DFT results

Zr4Al3 in P6/mmm, Zr vacancy, the 2e Zr site | PBEsol + defect scattering theory (remark: not checked against measurements) | isotropic average of the dilute-limit defect resistivity per at.%: 33.9 μΩ cm per at.%
layered hexagonal (held flat) GaN with Y on 33.3% of the cation sites, clamped to the wurtzite phase's (0001) plane at -3% biaxial strain, one quasi-random Ga32Y16N48 cell | r2SCAN+rVV10 (remark: not checked against measurements) | energy relative to the wurtzite film: 418.4 meV per formula unit
gaseous RhCp(CO)(SMe2), name: carbonyl(cyclopentadienyl)(dimethyl sulfide)rhodium | ωB97X-D3(BJ) | zero point energy (ZPE): 4.675 eV
densified glassy SiO2, one Ne atom, at one cell's lowest site, centred 3.02 Å from the nearest atom of the undisturbed glass, closest contacts Ne to O 3.03 Å and Ne to O 3.03 Å | r2SCAN+rVV10 (remark: not checked against measurements; the glass is a bond-switching model) | insertion energy (from the gas phase, negative when bound): -0.17 eV | zero-point vibrational energy (ZPVE) correction to the solution energy: 0.01 eV
gas-phase dissociative electron attachment e⁻ + TeCl(NHMe) → TeCl + NHMe⁻ | CCSD(T)//ωB97X-D3(BJ) (remark: not checked against measurements) | Eth (thermochemical, 0 K): 1.78 eV
Ba-substituted m-phase Hf0.5Zr0.5O2 (P21/c) with a Ba cation fraction of 6.25% and a compensating O-vacancy fraction of 3.12%, epitaxially strained to the (111) plane of the polar phase at -2% biaxial strain, in its own lowest-energy orientation, single Hf15Zr15Ba2O62 SQS | LDA (remark: not checked against measurements) | shortest pseudocubic lattice parameter: 5.070 angstrom | middle pseudocubic lattice parameter: 5.095 angstrom | longest pseudocubic axis: 5.266 angstrom
gaseous P(SiH3), name: (silyl)phosphorus | ωB97M-V//ωB97X-D3(BJ) | P 3p contribution to the orbital from which the electron is removed in vertical ionisation: 90 % | H 1s contribution to the orbital from which the electron is removed in vertical ionisation: 8 % | RMS radius of the vertically ionized orbital: 1.6 angstrom
NiSi in Pnma, free-standing 0.6 nm diameter [010] nanowire, 8 atoms per repeat, as Ni4Si4 | RPBE on rescaled r2SCAN geometries (remark: not checked against measurements) | excess energy with respect to bulk at 0 K: 0.877 eV atom⁻¹ | surface excess energy based on nominal area at 0 K: 1.72 J/m²